{"formula": "CuGdSb2", "sg": "P4/nmm", "case": "(100)-plane biaxial strain: -1.5%", "xc": "CHGNet 0.3.0 (machine-learned potential)", "average volume per atom [Å^3/atom]": 23.1}
{"formula": "Hf2LaKO6", "sg": "I-42m", "case": "-1.5% [001] uniaxial strain", "xc": "MACE-MPA-0+D3(BJ) (machine-learned potential)", "average volume per atom [Å^3/atom]": 13.5}
{"formula": "wurtzite SiGe", "sg": "P63mc", "xc": "GGA-PBEsol", "lowest q = 0 optical phonon frequency ν_opt (minus sign if imaginary) [cm⁻¹]": 67.68}
{"formula": "NbTaO5", "sg": "Pm", "case": "(010)-plane biaxial strain: -1%", "xc": "HSE06@PBE", "calculated minimum direct energy gap [eV]": 4.142}